Compound & Space group & Method & Remark & Formation energy per atom [eV/atom] & measured \\
\hline
NbMoAgAl5 & Pmm2 & AM05 & doubtful: it includes the strain energy of another functional's geometry & -0.27 & - \\
Cu₁₁Al & C2/m, no. 12 & PET-OMat-S (machine-learned potential) & - & -0.06 & - \\
ZnMgO₂ & R3̄m, no. 166 & r2SCAN+D3(BJ) & doubtful: it includes the strain energy of another functional's geometry & -2.35 & - \\
Cd₃Zn₃SSe₅ & P3m1, no. 156 & PBEsol & - & -0.59 & - \\
bismuth orthoniobate (BiNbO₄) & I4₁/amd, no. 141 & MS0 & - & -2.15 & - \\
SnI3Br & Pmn21 & rev-vdW-DF2 & - & -0.72 & - \\
MgTi₃Zr₃Hf & P3m1, no. 156 & PET-MAD-S 1.6 (machine-learned potential) & - & 0.09 & - \\
NbTaS₄ & P1, no. 1 & r2SCAN+D3(BJ) & - & -1.27 & - \\
Pd₂Mo & Cmcm, no. 63 & r²SCAN & - & -0.09 & - \\
CuInTe2 & I-42d & PBEsol & - & -0.22 & formation enthalpy -107.1 kJ/mol \\
1T-tantalum(IV) selenide & - & RPA@r2SCAN & - & -0.87 & - \\
PtO₂F & C222₁, no. 20 & SCAN+rVV10 & doubtful: it includes the strain energy of another functional's geometry & -0.42 & - \\